1. CaPbTi2O6 (#26): G0W0 from r2SCAN (with r2SCAN's spin-orbit coupling added) calculated least direct gap by G0W0 with spin-orbit coupling 3.84 eV, calculated excess of the least direct gap over the band gap by G0W0 with spin-orbit coupling 0.15 eV
2. Ag2CuTaSe4 (P-42m): DFT (r2SCAN) volume 27 Å³/atom